DFT-PBE run on Mn2Co3Ni3 (P-4m2, tetragonal), +2% uniaxial strain along [001], other dimensions held finished: density of states within about 0.2 eV of the Fermi level = 1.418 states/eV per atom, spin polarisation near the Fermi level = 2.43 %, largest spin moment on one atom = 2.988 μB, uniaxial stress, positive in tension = 3.579 GPa
DFT-r2SCAN run on WMoNi5Ir (Amm2, orthorhombic), on the lattice of WMoRu5Ir finished: density of states within about 0.2 eV of the Fermi level = 0.966 states/eV per atom
DFT-PBEsol run on ZnZrH6 (R-3m, rhombohedral), at 10 GPa (remark: doubtful) finished: density of states within about 0.2 eV of the Fermi level = 0.075 states/eV per atom
DFT-PBE run on Li2LaGa (Fm-3m, cubic) (remark: doubtful) finished: density of states within about 0.2 eV of the Fermi level = 0.289 states/eV per atom
DFT (LDA) run on HfZr3N4 (P-6m2, hexagonal) (remark: doubtful: the k-mesh, or the interpolation on it, may be too coarse) finished: density of states within about 0.2 eV of the Fermi level = 0.283 states/eV per atom
PW91 run on PbGe4 (I-4m2), +3.6% biaxial strain in the (001) plane finished: density of states within about 0.2 eV of the Fermi level = 0.175 states/eV per atom, energy relative to the unstrained cell = 15.86 meV/atom, mean in-plane stress, positive in tension = 2.378 GPa
PW91 run on CoNiSbI (P3m1) finished: density of states within about 0.2 eV of the Fermi level = 0.750 states/eV per atom, mean Fermi velocity = 2.357 10⁵ m/s, spin polarisation near the Fermi level = -25.20 %, largest spin moment on one atom = 1.698 μB
DFT-PBEsol run on TiMoPt2Ni2 (C2/m), +1% biaxial strain in the (001) plane finished: density of states within about 0.2 eV of the Fermi level = 0.781 states/eV per atom
DFT-PBEsol run on SrNi2As2 (P4/nmm) finished: density of states within about 0.2 eV of the Fermi level = 0.634 states/eV per atom
DFT-r2SCAN run on LiBe2SiGe (P4/nmm), -1.5% biaxial strain in the (001) plane, other dimensions held (remark: doubtful) finished: density of states within about 0.2 eV of the Fermi level = 0.194 states/eV per atom
PBEsol+SOC run on LaCa (P4/mmm, tetragonal) finished: density of states within about 0.2 eV of the Fermi level = 1.567 states/eV per atom, mean Fermi velocity = 3.159 10⁵ m/s
AM05 run on HfTaMoSi6 (P2), +3.6% biaxial strain in the (100) plane finished: density of states within about 0.2 eV of the Fermi level = 0.325 states/eV per atom